Formula & Space group & Case & Functional & Remark & Result \\
\hline
Co14Ni & P42/mnm & (001) surface & DFT (r2SCAN) & - & work function Φ 4.5 eV \\
TiWNi6 & Pmm2 & (010) surface & DFT (r2SCAN) & on the TiNi3 side of (010), with the saddle 0.51 eV below the gas & H$_{2}$O dissociation barrier starting from the gas-phase molecule at the r2SCAN level 0.00 eV \\